At the r²SCAN level, the gold germanide AuGe2 in Pnnm shows a states at the Fermi level of 0.26 per eV per atom.
According to r2SCAN with spin–orbit coupling, C12H14CaN4O8 in C2/c has a valence spin splitting of 0.00 meV, a valence spin splitting coefficient α of 0.00 eV Å, a conduction spin splitting of 0.00 meV and a conduction spin splitting coefficient α of 0.00 eV Å.
According to r²SCAN, CaCm(PO4)2 in P-1 has a mean Bader basin volume (Ca) of 11.6 Å³, a mean Bader basin volume (Cm) of 15.7 Å³, a mean Bader basin volume (P) of 2.7 Å³ and a mean Bader basin volume (O) of 13.7 Å³.
At the r²SCAN level, the gold gallium antimonide Au4GaSb in P-1 shows a unscreened plasma energy of free electrons of 7.04 eV, a least unscreened plasma energy over polarisations of 6.50 eV, a lowest plasmon of 10.28 eV, a plasmonic quality −ε1/ε2 at 633 nm of 1.0, a sunlight absorbed by an opaque piece of 22 % and a daylight through a 10 nm film of 18 %.
According to r²SCAN, the barium copper arsenide BaCu2As2 in I4/mmm has a states at the Fermi level per eV per atom of its element (Ba 5d) of 0.32, a states at the Fermi level per eV per atom of its element (Cu 3d) of 0.24, a states at the Fermi level per eV per atom of its element (As 4s) of 0.021 and a states at the Fermi level per eV per atom of its element (As 4p) of 0.71.
According to r2SCAN+U, the sodium iron oxide Na3FeO3 in P21/c has a distance to the next valence band of its spin of 0.00 eV.
According to r2SCAN+U shifted to the HSE06 gap, ScIn2VO6 in R3 has a calculated onset above band gap of 0.37 eV, an onset of direct absorption at 10 per μm of 4.91 eV, a direct absorption at 589 nm of 0.00 per μm and an efficiency of an ideal solar cell 0.5 μm thick by direct absorption of 4.1 %.
At the r²SCAN level, intermetallic Sc6PdCu5 in Cmmm shows a nearest neighbours (Sc–Cu) of 2.78 Å and a nearest neighbours (Sc–Pd) of 2.82 Å.